DFT results

PBEsol run on Cu6NbO8 in Fm-3m, neutral Cu vacancy, 30-atom cell finished: density of states within about 0.4 eV of the Fermi energy = 0.408 states/eV per atom
HSE06 run on Mo2TaNbAs6 in Cm finished: density of states within about 0.4 eV of the Fermi energy = 0.338 states/eV per atom
LDA run on monoclinic Si₂C in Cm finished: density of states within about 0.4 eV of the Fermi energy = 0.121 states/eV per atom
r²SCAN run on orthorhombic AlMn₄Ge in Pmc2₁ finished: density of states within about 0.4 eV of the Fermi energy = 0.626 states/eV per atom, spin polarisation near the Fermi level = -36.44 %, maximum spin magnetic moment on a single atom = 3.473 Bohr magnetons
LDA run on tetragonal Ni₂UP₂ in I4/mmm, point defect P_Ni (q = 0), simulation box of 25 atoms finished: density of states within about 0.4 eV of the Fermi energy = 1.265 states/eV per atom, spin polarisation near the Fermi level = 27.99 %, total spin moment per cell = 5.307 Bohr magnetons, maximum spin magnetic moment on a single atom = 0.955 Bohr magnetons
LDA run on tetragonal IrFeO₄ in I4₁md, point defect V_Ir (q = 0), simulation box of 24 atoms finished: density of states within about 0.4 eV of the Fermi energy = 0.603 states/eV per atom, spin polarisation near the Fermi level = 7.34 %, total spin moment per cell = 0.841 Bohr magnetons, maximum spin magnetic moment on a single atom = 1.480 Bohr magnetons
r2SCAN+rVV10 run on TiCr2 in Fd-3m, Ta substituting for Cr, 1 in 16 finished: density of states within about 0.4 eV of the Fermi energy = 0.657 states/eV per atom
r2SCAN+rVV10 run on Ti2Ta2Ge3Si5 in C2 finished: density of states within about 0.4 eV of the Fermi energy = 0.296 states/eV per atom
PBEsol run on monoclinic Ca₅Sr₂Ba₅ in C2/m, point defect Sc_Sr, on 1 of 6 sublattice sites finished: density of states within about 0.4 eV of the Fermi energy = 1.436 states/eV per atom
HSEsol run on 4H(a)-TaSe₂, point defect Ga_Ta (site 1 of 3), 25% Ga doping finished: density of states within about 0.4 eV of the Fermi energy = 0.539 states/eV per atom
r²SCAN run on hexagonal La₁₀Ge₃As₃ in P6̄2m, point defect Si_Ge, on 1 of 6 sublattice sites finished: density of states within about 0.4 eV of the Fermi energy = 0.925 states/eV per atom
r²SCAN run on A15 V3Sb in Pm-3n, Bi substituting for Sb, 1 in 8 finished: density of states within about 0.4 eV of the Fermi energy = 0.680 states/eV per atom
LAK run on Ti4Nb3C3N4 in I4mm finished: density of states within about 0.4 eV of the Fermi energy = 0.385 states/eV per atom
r²SCAN run on GdLaO2 in R-3m finished: density of states within about 0.4 eV of the Fermi energy = 0.370 states/eV per atom, spin polarisation near the Fermi level = 2.79 %, maximum spin magnetic moment on a single atom = 6.745 Bohr magnetons
HISS run on hexagonal Ir₃VCa₂ in P6₃/mmc finished: density of states within about 0.4 eV of the Fermi energy = 0.472 states/eV per atom
HSE06 run on tetragonal SnAuPd₂ in P4/mmm, point defect V_Pd (q = 0), simulation box of 32 atoms finished: density of states within about 0.4 eV of the Fermi energy = 0.401 states/eV per atom
HSE12 run on Pd7Cu4Ga in P-3m1, Pt substituting for Pd (next to 6 Cu and 8 Pd), 1 in 21 finished: density of states within about 0.4 eV of the Fermi energy = 0.251 states/eV per atom
HISS run on tetragonal CuAg₄ in P4/mmm, point defect Mg_Ag (site 5 of 5), 12.5% Mg doping (remark: doubtful: it relaxed to a cell whose proportions differ from the given one's by over 8%) finished: density of states within about 0.4 eV of the Fermi energy = 0.239 states/eV per atom
rMS-RPBEl run on cubic Mo₁₅Nb in Pm3̄m finished: density of states within about 0.4 eV of the Fermi energy = 0.583 states/eV per atom
PBEsol run on ZrAgCu in P-6m2, Sc substituting for Zr, 1 in 12 finished: density of states within about 0.4 eV of the Fermi energy = 0.659 states/eV per atom
r2SCAN+SOC run on trigonal Zn₆Y₂Ge₃ in P31m, point defect Geᵢ (q = 0), simulation box of 33 atoms finished: density of states within about 0.4 eV of the Fermi energy = 0.211 states/eV per atom
HSE06 run on cubic Al₄TaHf in F4̄3m, point defect Al_Ta (q = 0), simulation box of 24 atoms finished: density of states within about 0.4 eV of the Fermi energy = 0.331 states/eV per atom
TM run on hexagonal Sn₃Pd₂RuMg₃ in P6̄2m, point defect Bi_Sn, on 1 of 9 sublattice sites finished: density of states within about 0.4 eV of the Fermi energy = 0.410 states/eV per atom
vdW-DF3-opt1 run on Hf4S4Se3Te in P3m1, As substituting for S (site 1 of 4), 1 in 12 finished: density of states within about 0.4 eV of the Fermi energy = 0.210 states/eV per atom